DFT results

At the GGA-PBEsol level, Ni4BP [P4/mmm] shows a lowest q = 0 optical phonon frequency ν_opt (minus sign if imaginary) of 148.4 cm⁻¹, a ρ_ph(300 K) in the ab plane of 10.15 μΩ-cm, a c-axis electron-phonon resistivity at 300 K of 8.034 μΩ-cm, a λ_ep of 0.312 and an electron mean free path at 300 K of 12.29 nm.
According to r²SCAN, Ga4PAsSb2 [I-4] has a lowest q = 0 optical phonon frequency ν_opt (minus sign if imaginary) of 71.66 cm⁻¹, an isotropic average of the lattice thermal conductivity tensor at 300 K of 21.89 W/(m·K), a κ_L perpendicular to c at 300 K of 22.51 W/(m·K), a c-axis component of the lattice thermal conductivity tensor at 300 K of 20.64 W/(m·K) and a direction-averaged lattice contribution to the thermal conductivity at 300 K with every element isotopically pure of 22.46 W/(m·K).
According to r²SCAN, Mg2CdZn3O6 [P3m1] has a lowest q = 0 optical phonon frequency ν_opt (minus sign if imaginary) of 64.54 cm⁻¹, an average high-frequency dielectric constant of 4.259 and an isotropically averaged refractive index n(λ → ∞) of 2.064.
At the GGA-PBEsol level, In2GaAs3 [Imm2] shows a lowest q = 0 optical phonon frequency ν_opt (minus sign if imaginary) of 51.15 cm⁻¹, an isotropic average of the lattice thermal conductivity tensor at 300 K of 15.04 W/(m·K) and a direction-averaged lattice contribution to the thermal conductivity at 300 K with every element isotopically pure of 15.09 W/(m·K).